Simulation summary

CaPdAl$_{6}$ (P4/mmm, No. 123)
functional: SG4
ΔH$_{f}$: -0.34 eV/atom

CaZrIr2 (P4/mmm)
functional: SOGGA
ΔH$_{f}$: -0.54 eV/atom

K2RuO2F (P-3m1)
functional: LDA
remark: doubtful: it includes the strain energy of another functional's geometry
ΔH$_{f}$: -1.80 eV/atom

HfTaV$_{2}$Ge$_{2}$ (P4mm, No. 99)
functional: r2SCAN
ΔH$_{f}$: -0.57 eV/atom

Li2AgAs (P63/mmc)
functional: r2SCAN+SOC
ΔH$_{f}$: -0.55 eV/atom

zircon ScVO$_{4}$
functional: LDA
remark: doubtful: it includes the strain energy of another functional's geometry
ΔH$_{f}$: -3.33 eV/atom

TaWMo4 (P-3m1)
functional: PET-OMat-S (machine-learned potential)
ΔH$_{f}$: -0.08 eV/atom

YClBr$_{2}$ (C2/m, No. 12)
functional: PET-MAD-S 1.6+D3(BJ) (machine-learned potential)
ΔH$_{f}$: -2.47 eV/atom

CuPtAl$_{2}$ (Pmmm, No. 47)
functional: LDA
ΔH$_{f}$: -0.61 eV/atom

CdZrNi$_{2}$ (P4/mmm, No. 123)
functional: r2SCAN
ΔH$_{f}$: -0.21 eV/atom

V$_{2}$ZnCu (P4mm, No. 99)
functional: PET-MAD-S 1.6 (machine-learned potential)
ΔH$_{f}$: 0.03 eV/atom

Sc4SnB2Se (P-6m2)
functional: MACE-MPA-0 (machine-learned potential)
ΔH$_{f}$: -0.65 eV/atom

LaNi$_{2}$B$_{2}$ (C2/c, No. 15)
functional: HSE06
remark: doubtful: it includes the strain energy of another functional's geometry
ΔH$_{f}$: -0.44 eV/atom

MgZn$_{3}$S$_{3}$Te (P3m1, No. 156)
functional: r2SCAN+rVV10
ΔH$_{f}$: -1.01 eV/atom

HfNb$_{2}$WO$_{10}$ (P4mm, No. 99)
functional: r2SCAN
ΔH$_{f}$: -2.82 eV/atom

ZrNi2Zn3 (P6/mmm)
functional: HSE06
remark: doubtful: it includes the strain energy of another functional's geometry
ΔH$_{f}$: -0.31 eV/atom

WSi$_{2}$C$_{3}$ (P6$_{3}$mc, No. 186)
functional: LDA
ΔH$_{f}$: 0.12 eV/atom

Sr2PtSe (R-3m)
functional: PBEsol
remark: doubtful: two programs disagree under PBEsol
ΔH$_{f}$: -1.25 eV/atom

HfHgSe$_{2}$ (P3m1, No. 156)
functional: r2SCAN
ΔH$_{f}$: -1.14 eV/atom

Ca$_{5}$As$_{7}$P (Cm, No. 8)
functional: r2SCAN
ΔH$_{f}$: -1.02 eV/atom

CaHOF (Pmn2$_{1}$, No. 31)
functional: r2SCAN+D3(BJ)
ΔH$_{f}$: -2.87 eV/atom

PtNi$_{3}$ (R$\bar{3}$m, No. 166)
functional: PET-OMat-S (machine-learned potential)
ΔH$_{f}$: 0.02 eV/atom

Tl2GaAl2N5 (I-4m2)
functional: PET-OMAD-S+D3(BJ) (machine-learned potential)
ΔH$_{f}$: -0.38 eV/atom

TlCuTe (P4/nmm, No. 129)
functional: r2SCAN+rVV10
ΔH$_{f}$: -0.15 eV/atom